DFT-r2SCAN run on an O vacancy with added 2 H near the interface of amorphous Al2O3 on amorphous InGaZnO4, 6.4 Å into the amorphous InGaZnO4 from interface 1 (remark: one site in one model; shallow levels aren't counted; the passivant doesn't stay bonded at the defect; its depth differs with its charge) finished: thermodynamically stable charge state for all Fermi levels in the gap of amorphous InGaZnO4 = 4 e
DFT-r2SCAN run on H_i near the a-SiO2/a-InGaZnO4 interface, amorphous SiO2 layer, 1.5 Å away from interface 1, bonded to 1 oxygen when the charge is +1, and to 1 indium and 1 zinc when it is -1 (remark: one site in one model; shallow levels aren't counted) finished: thermodynamically stable charge state for all Fermi levels in the gap of amorphous InGaZnO4 = 1 e
HISS run on Ga-site Si with added H close to the a-HfO2/a-InGaZnO4 interface, 2.8 Å from interface 1 on the amorphous InGaZnO4 side (remark: one site in one model; shallow levels aren't counted; includes a wider rearrangement of the stack) finished: thermodynamically stable charge state for all Fermi levels in the gap of amorphous InGaZnO4 = 2 e